Calculated properties

gaseous W(iPr)F4 (name: tetrafluoro(isopropyl)tungsten) was studied in ωB97M-V//ωB97X-D3(BJ) (remark: not checked against measurements), where its adiabatic EA equals 1.96 eV.
gaseous RuCpCl (name: chloro(cyclopentadienyl)ruthenium) was studied in B2GP-PLYP-D3(BJ)//ωB97X-D3(BJ) (remark: not checked against measurements; a ground state's spin is unsure), where its adiabatic EA equals 0.74 eV and its VDE (anion) equals 0.89 eV.
Within B2GP-PLYP-D3(BJ)//ωB97X-D3(BJ), gaseous CF2ClBr (name: bromochlorodifluoromethane) (remark: not checked against measurements) is found to have an adiabatic EA of 1.09 eV.
gaseous BrCN (name: cyanogen bromide) was studied in B2GP-PLYP-D3(BJ)//ωB97X-D3(BJ) (remark: not checked against measurements), where its adiabatic EA equals 1.33 eV and its VDE (anion) equals 3.74 eV.
gaseous CoOCl2 (name: dichlorooxocobalt) was studied in r2SCAN-D4//ωB97X-D3(BJ) (remark: not checked against measurements; the double hybrid and the other functionals disagree), where its adiabatic EA equals 3.93 eV.
Within ωB97M-V//ωB97X-D3(BJ), gaseous MoCl(OiPr) (name: chloro(isopropoxo)molybdenum) (remark: not checked against measurements) is found to have an adiabatic EA of 1.42 eV.
gaseous ZnH(NMe2) (name: (dimethylamido)hydridozinc) was studied in r2SCAN-D4//ωB97X-D3(BJ) (remark: not checked against measurements; the ion is at best metastable), where its adiabatic EA equals -0.09 eV and its VDE (anion) equals 0.84 eV.
gaseous CoCl(NCMe) (name: (acetonitrile)chlorocobalt) was studied in ωB97M-V//ωB97X-D3(BJ) (remark: not checked against measurements; a ground state's spin is unsure), where its adiabatic EA with rearrangement of the anion equals 0.71 eV.
Within CCSD(T)//ωB97X-D3(BJ), gaseous benzotriazole (remark: more diffuse functions might bind the anion more; the ion is at best metastable; a dipole-bound anion wouldn't show in this basis) is found to have an adiabatic EA of -0.13 eV.
gaseous [AlH3]2 (name: aluminium trihydride dimer) was studied in CCSD(T)//ωB97X-D3(BJ) (remark: not checked against measurements), where its adiabatic EA with rearrangement of the anion equals 0.43 eV and its vertical detachment energy of the rearranged anion equals 2.30 eV.
gaseous SiMe2(tBu) (name: (tert-butyl)dimethylsilicon) was studied in ωB97M-V//ωB97X-D3(BJ), where its adiabatic EA equals 1.06 eV.
gaseous Ta(NtBu)Br2 (name: dibromo(tert-butylimido)tantalum) was studied in PBE0-D3(BJ)//ωB97X-D3(BJ) (remark: not checked against measurements; a ground state's spin is unsure), where its adiabatic EA equals 1.41 eV and its VDE (anion) equals 1.48 eV.
gaseous SiCl(OMe2) (name: chloro(dimethyl ether)silicon) was studied in ωB97M-V//ωB97X-D3(BJ) (remark: not checked against measurements), where its adiabatic electron affinity (AEA) with the anion as a loose complex of fragments equals 0.68 eV.
Within ωB97M-V//ωB97X-D3(BJ), gaseous NbCl4(OH2) (name: aquatetrachloroniobium) (remark: not checked against measurements) is found to have an adiabatic EA of 2.52 eV.
gaseous Fe(PF3)3 (name: tris(trifluorophosphine)iron) was studied in ωB97M-V//ωB97X-D3(BJ) (remark: not checked against measurements; a ground state's spin is unsure), where its adiabatic EA equals 1.82 eV and its VDE (anion) equals 2.10 eV.
Within PBE0-D3(BJ)//ωB97X-D3(BJ), gaseous Mn(CO)2 (name: dicarbonylmanganese) (remark: not checked against measurements; a ground state's spin is unsure) is found to have an adiabatic EA of 0.71 eV and a VDE (anion) of 0.82 eV.
gaseous InF3(CO) (name: carbonyltrifluoroindium) was studied in ωB97M-V//ωB97X-D3(BJ) (remark: not checked against measurements; the ion is at best metastable), where its adiabatic EA equals 1.95 eV and its VDE (anion) equals 3.15 eV.
Within CCSD(T)//ωB97X-D3(BJ), gaseous Ga(NH2)3 (name: triamidogallium) (remark: not checked against measurements; the ion is at best metastable) is found to have an adiabatic EA of -0.22 eV and a VDE (anion) of 0.64 eV.
gaseous Si(nPr)Cl2 (name: dichloro(propyl)silicon) was studied in CCSD(T)//ωB97X-D3(BJ), where its adiabatic EA equals 2.24 eV.
gaseous n-C4F9 (name: nonafluorobutyl radical) was studied in r2SCAN-D4//ωB97X-D3(BJ) (remark: this method's mean absolute error is over its lab check's limit), where its adiabatic EA equals 1.85 eV.
gaseous SeOCl (name: chlorooxoselenium) was studied in B2GP-PLYP-D3(BJ)//ωB97X-D3(BJ) (remark: a ground state's spin is unsure), where its adiabatic EA equals 2.20 eV.
gaseous CF3COOH (name: trifluoroacetic acid) was studied in B2GP-PLYP-D3(BJ)//ωB97X-D3(BJ) (remark: the ion is at best metastable), where its adiabatic EA equals -0.05 eV.
Within ωB97M-V//ωB97X-D3(BJ), gaseous InMe2(CO) (name: carbonyldimethylindium) (remark: not checked against measurements) is found to have an adiabatic EA of 1.18 eV.
gaseous CF2Br2 (name: dibromodifluoromethane) was studied in ωB97M-V//ωB97X-D3(BJ) (remark: not checked against measurements), where its adiabatic EA equals 1.15 eV and its VDE (anion) equals 3.01 eV.
gaseous ZnEt2(SMe2) (name: (dimethyl sulfide)diethylzinc) was studied in r2SCAN-D4//ωB97X-D3(BJ) (remark: not checked against measurements; more diffuse functions might bind the anion more; the ion is at best metastable; a dipole-bound anion wouldn't show in this basis), where its adiabatic electron affinity (AEA) with the anion as a loose complex of fragments equals -0.41 eV.
gaseous ZnMeF (name: fluoro(methyl)zinc) was studied in B2GP-PLYP-D3(BJ)//ωB97X-D3(BJ) (remark: not checked against measurements; the ion is at best metastable; a dipole-bound anion wouldn't show in this basis), where its adiabatic EA equals -0.07 eV.
Within r2SCAN-D4//ωB97X-D3(BJ), gaseous BMe(NMe2) (name: (dimethylamido)(methyl)boron) (remark: not checked against measurements; more diffuse functions might bind the anion more; the ion is at best metastable) is found to have an adiabatic EA of -0.28 eV and a VDE (anion) of -0.08 eV.
Within B2GP-PLYP-D3(BJ)//ωB97X-D3(BJ), gaseous HfCpCl2 (name: dichloro(cyclopentadienyl)hafnium) (remark: not checked against measurements; a ground state's spin is unsure) is found to have an adiabatic EA of 0.78 eV and a VDE (anion) of 0.92 eV.
gaseous SnCl(NH3) (name: amminechlorotin) was studied in ωB97M-V//ωB97X-D3(BJ) (remark: not checked against measurements), where its adiabatic electron affinity (AEA) with the anion as a loose complex of fragments equals 0.88 eV.
gaseous AlH2(NHMe) (name: dihydrido(methylamido)aluminium) was studied in B2GP-PLYP-D3(BJ)//ωB97X-D3(BJ) (remark: not checked against measurements; the ion is at best metastable), where its adiabatic EA equals -0.22 eV and its VDE (anion) equals 0.44 eV.
gaseous MoCl2(PMe3) (name: dichloro(trimethylphosphine)molybdenum) was studied in PBE0-D3(BJ)//ωB97X-D3(BJ) (remark: not checked against measurements; a ground state's spin is unsure), where its adiabatic EA equals 0.83 eV and its VDE (anion) equals 1.54 eV.
Within B2GP-PLYP-D3(BJ)//ωB97X-D3(BJ), gaseous Ta(OEt)3 (name: triethoxotantalum) (remark: not checked against measurements; spin-contaminated; the ion is at best metastable) is found to have an adiabatic EA of -0.53 eV and a VDE (anion) of 0.40 eV.